H4GeNBr3 [R3] was studied in SevenNet-0+D3(BJ) (machine-learned potential), where its K_0 equals 13 GPa.
Co1 Fe5 Si2 [P-4m2] was studied in GGA-PBEsol, where its net magnetization equals 1.15 μ_B/atom.
Within GGA-PBEsol, Hg2 Mg1 Te6 Zn3 [P3m1] (-3.6% biaxial strain in the (10-10) plane, other dimensions held) is found to have a m_e* of 0.06 m0.
Within r²SCAN, InScGe2O7 [C2/m] (C2 order with 67% unlike pairs) is found to have a directionally averaged hole effective mass (harmonic mean) of 2.990 m0 and a relative energy taking the C2 atomic ordering with 100% unlike-species pairs as zero of -1.538 meV/atom.
Ag1 Al1 Ir1 Nb1 [P42/mmc] was studied in LDA (remark: doubtful: it includes the strain energy of another functional's geometry), where its formation energy from the elements equals -0.19 eV/atom.
Within GGA-PBEsol, As1 Ga3 In1 Sb3 [Amm2] (on the lattice of InAl3AsSb3) is found to have a R(589 nm) of 43.03 %, a refractive index at 589 nm of 3.897, a refractive index at 193 nm of 0.716 and an imaginary part of the refractive index at 193 nm of 2.180.
Rb4PtAs2 [R-3m] (at 6 GPa) was studied in r²SCAN, where its DOS within ~0.2 eV of E_F equals 0.887 states/eV per atom.
Within vdW-DF, Ca4Cu8SiGeAs6 [I-42m] (remark: doubtful: it includes the strain energy of another functional's geometry) is found to have a formation energy from the elements of -0.40 eV/atom.
Within r2SCAN+rVV10, H1 Rh1 S2 [Pmn21] (+1.6% biaxial strain in the (010) plane) is found to have a volume of 15.9 Å^3/atom.
Hf2NiSi2 [C2/m] (+2.4% biaxial strain in the (001) plane) was studied in HSE, where its calculated band-gap energy equals 0.00 eV.
Within r²SCAN, Sr3V2O8 [R-3m] (+1.5% uniaxial strain along [1-100]) is found to have a mean lateral strain ε_lat of -0.381 %.
Within LDA, Cl1 H2 I3 La1 Sc1 [P3m1] is found to have a m_e* of 1.77 m0.